DFT results

NiV₂ (Fm-3m)
functional: SevenNet-l3i5 (machine-learned potential)
remark: without LO-TO splitting
highest Γ-point phonon frequency: 287 cm^-1